Simulation summary

initially bare Si(100), with buckled dimers (p(2×2)), then modified (added HBr: 0.8 per nm²), recoil ejection of SiBr from the surface, kick along the outward normal to the group SiBr as a whole, which has 3 Si-Si bonds to the surface and whose Si lies 2.09 Å below the highest atom, 1.18 nm² cell at 0 K, one trajectory after a recoil of 17.86 eV | r2SCAN molecular dynamics | kinetic energy of the SiBr along the normal (at 9.28 fs): 16.91 eV | kinetic energy of the SiBr along the normal (at 18.97 fs): 14.81 eV | kinetic energy of the SiBr along the normal (at 28.92 fs): 12.79 eV | kinetic energy of the SiBr along the normal (at 39.22 fs): 11.53 eV | kinetic energy of the SiBr along the normal (at 51.72 fs): 10.46 eV | kinetic energy of the SiBr along the normal (at 62.96 fs): 9.57 eV